First-principles data

Q: What does r2SCAN give for HfNi4Au in F-43m?
A: The bulk modulus is 211 GPa.

Task: estimate the r2SCAN result for molybdenum nickel boride (Mo2NiB2) in #71.
Answer: bulk modulus 315 GPa

Task: estimate the r2SCAN+rVV10 result for thio-LISICON Li4GeS4.
Answer: bulk modulus 37 GPa

Task: estimate the r2SCAN result for Sc2VPd9 in P4/mmm.
Answer: bulk modulus 167 GPa

Q: What does r2SCAN give for Ag2CaGe2 in #139?
A: The bulk modulus is 74 GPa.

Task: estimate the r2SCAN result for SnTi3Nd4O14 in #166.
Answer: bulk modulus 193 GPa

Task: estimate the r2SCAN+rVV10 result for Cu2SiS3 in Cmc21.
Answer: bulk modulus 92 GPa

Q: What does r2SCAN give for BiRh3Mg2 in #164?
A: The bulk modulus is 140 GPa.

Q: What does r2SCAN+U+rVV10 give for hexavanadium tridecaoxide (V6O13) in #12?
A: The bulk modulus is 184 GPa.

Q: What does r2SCAN+U give for Cr8ScY7Te8O48 in #2?
A: The bulk modulus is 163 GPa.

Q: What does r2SCAN+U+rVV10 give for V2CrLi3O6 in #12?
A: The bulk modulus is 136 GPa.

Q: What does r2SCAN give for InTcZr2 in #123?
A: The bulk modulus is 131 GPa.